Computed values

Q: What does rev-vdW-DF2 give for the reaction Si2H6* → 2 SiH3* on Ni/Si-terminated NiSi(111) precovered with 1.3 iPr-amd per nm² (1.54 nm² cell, iPr-amd: N,N'-diisopropylacetamidinate)?
A: The d_TS(Si–Si) of the breaking bond is 2.58 Å, the rigid-slab imaginary frequency at the first-order saddle point, given as a positive number is 117 cm-1, the Bader charge on the adsorbate in the transition state (net) is -0.22 e and the ZPVE correction to the forward barrier height is -0.07 eV.